Calculated properties

Crystal & Symmetry & System & Functional & Remark & Result \\
\hline
Ge2Ru2Sc & I4/mmm & neutral ruthenium-on-scandium antisite defect, 25 atoms per supercell & PBEsol & - & average DOS within approximately ±0.4 eV of the Fermi level 0.621 states/eV per atom \\
Si6TiV2 & C222 & neutral silicon-site vacancy (next to 5 Si, 1 Ti and 4 V), 36 atoms per supercell & PBEsol & - & average DOS within approximately ±0.4 eV of the Fermi level 0.462 states/eV per atom \\
HfCr2Al5 & C2/m & - & HSEsol+SOC & - & average DOS within approximately ±0.4 eV of the Fermi level 0.350 states/eV per atom \\
AlAsC2Nb4 & P-6m2 & neutral arsenic-site vacancy, 32 atoms per supercell & HISS & - & average DOS within approximately ±0.4 eV of the Fermi level 0.315 states/eV per atom \\
Ir6NbTi5 & Immm & - & HSE06 & - & average DOS within approximately ±0.4 eV of the Fermi level 0.416 states/eV per atom \\
Ti5Se4 & I4/m & S substituting for Se, 1 in 12 & r2SCAN & - & average DOS within approximately ±0.4 eV of the Fermi level 0.742 states/eV per atom \\
Nb2O8TaV & P2/m & scandium on the niobium site, on 1 of 4 sublattice sites & r2SCAN+rVV10 & - & average DOS within approximately ±0.4 eV of the Fermi level 0.237 states/eV per atom; spin polarisation of the electronic states near the Fermi level 66.77 %; total spin moment ms of the cell 5.982 μB; maximum local spin moment 1.812 μB \\
Ge2HfTaV2 & P4mm & scandium on the hafnium site, on 1 of 4 sublattice sites & r2SCAN & - & average DOS within approximately ±0.4 eV of the Fermi level 0.424 states/eV per atom \\
AuCa4Ga3 & Pmm2 & indium on the gold site, on 1 of 4 sublattice sites & optB88-vdW & - & average DOS within approximately ±0.4 eV of the Fermi level 0.660 states/eV per atom \\
S2Se6Sn3Ta & P3m1 & neutral sulfur-on-selenium antisite defect (site 5 of 6), 36 atoms per supercell & HSE06+D3(BJ) & - & average DOS within approximately ±0.4 eV of the Fermi level 0.171 states/eV per atom \\
AlCoCuTa & P4mm & - & HSE06 & - & average DOS within approximately ±0.4 eV of the Fermi level 0.410 states/eV per atom \\
Pb2FeNbO6 & Amm2 & neutral O vacancy (next to 2 Fe), 30-atom cell & r2SCAN & not the ground state & average DOS within approximately ±0.4 eV of the Fermi level 0.158 states/eV per atom; spin polarisation of the electronic states near the Fermi level -81.14 %; total spin moment ms of the cell 12.99 μB; maximum local spin moment 4.019 μB \\
AlAu6La2 & P-3m1 & neutral interstitial hydrogen atom, 27 atoms per supercell & r2SCAN & - & average DOS within approximately ±0.4 eV of the Fermi level 0.415 states/eV per atom \\
Co3Sn7 & Im-3m & neutral Sn vacancy (7-fold site), 40-atom cell & SCAN+rVV10 & - & average DOS within approximately ±0.4 eV of the Fermi level 0.430 states/eV per atom \\
full-Heusler NbNi2Sn & - & neutral tin-on-niobium antisite defect, 32 atoms per supercell & r2SCAN+rVV10 & doubtful & average DOS within approximately ±0.4 eV of the Fermi level 0.543 states/eV per atom \\
C3OSc8 & R-3m & titanium on the scandium site (next to 3 C), on 1 of 16 sublattice sites & OFR2 & - & average DOS within approximately ±0.4 eV of the Fermi level 0.646 states/eV per atom \\
CuPdSn4 & Fmmm & neutral copper-on-tin antisite defect, 24 atoms per supercell & HISS & - & average DOS within approximately ±0.4 eV of the Fermi level 0.329 states/eV per atom \\
mitrofanovite Pt3Te4 & - & iridium on the platinum site (next to 3 Pt and 3 Te), on 1 of 12 sublattice sites & optB88-vdW & - & average DOS within approximately ±0.4 eV of the Fermi level 0.352 states/eV per atom \\
AuBa2Pd4Sb3 & P-4m2 & - & PBEsol & - & average DOS within approximately ±0.4 eV of the Fermi level 0.500 states/eV per atom \\
RhPtGa4 & P4/mmm & Zn substituting for Ga, 1 in 16 & HSE06 & - & average DOS within approximately ±0.4 eV of the Fermi level 0.365 states/eV per atom \\
Rh4Y3Zr & P4/mmm & strontium on the yttrium site (14-fold site), on 1 of 12 sublattice sites & HSE06 & - & average DOS within approximately ±0.4 eV of the Fermi level 0.416 states/eV per atom \\
HfTi5N5 & C2/m & Zr substituting for Ti (site 1 of 3), 6.67% Zr & HSE06 & - & average DOS within approximately ±0.4 eV of the Fermi level 0.357 states/eV per atom \\
Co2FePt & P4/mmm & neutral iron-site vacancy, 32 atoms per supercell & r2SCAN+rVV10 & - & average DOS within approximately ±0.4 eV of the Fermi level 0.733 states/eV per atom; spin polarisation of the electronic states near the Fermi level -65.86 %; total spin moment ms of the cell 54.9 μB; maximum local spin moment 3.215 μB \\
AlPd5Y & P4/mmm & nickel on the palladium site (12-fold site), on 1 of 20 sublattice sites & HSE12s & - & average DOS within approximately ±0.4 eV of the Fermi level 0.240 states/eV per atom \\
Al3CoRhRu & P3m1 & cadmium on the aluminum site (next to 6 Al, 3 Co, 2 Rh and 3 Ru), on 1 of 18 sublattice sites & HSE06 & - & average DOS within approximately ±0.4 eV of the Fermi level 0.195 states/eV per atom \\
Ca3Pt4Si2 & C2/m & - & HSE12s & - & average DOS within approximately ±0.4 eV of the Fermi level 0.387 states/eV per atom \\
S3SnTeZr & P3m1 & - & rev-vdW-DF2 & - & average DOS within approximately ±0.4 eV of the Fermi level 0.163 states/eV per atom \\
Ag5Ba6Ga & C2/m & neutral barium-site vacancy (14-fold site), 24 atoms per supercell & r2SCAN & doubtful: the cell, or its vacuum, may be too small for this result & average DOS within approximately ±0.4 eV of the Fermi level 0.716 states/eV per atom \\
Hf2N7Nb3Zr2 & C2/m & - & PBEsol & - & average DOS within approximately ±0.4 eV of the Fermi level 0.356 states/eV per atom; GH 150.8 GPa; polycrystalline Young's modulus (Hill) 386.1 GPa; Poisson's ratio (Hill) 0.280; longitudinal sound speed in the polycrystalline material 7.112 km s⁻¹; speed of sound (shear waves, polycrystal) 3.932 km s⁻¹ \\
C3FeLa3 & Cmcm & - & HSE03 & - & average DOS within approximately ±0.4 eV of the Fermi level 0.354 states/eV per atom; spin polarisation of the electronic states near the Fermi level 9.83 %; maximum local spin moment 1.739 μB \\
C4MoTi6V & R3m & neutral titanium-site vacancy (site 1 of 2), 24 atoms per supercell & LDA & - & average DOS within approximately ±0.4 eV of the Fermi level 0.685 states/eV per atom \\
As4La2ScZr & P2/m & neutral zirconium-site vacancy, 32 atoms per supercell & r2SCAN & - & average DOS within approximately ±0.4 eV of the Fermi level 0.216 states/eV per atom \\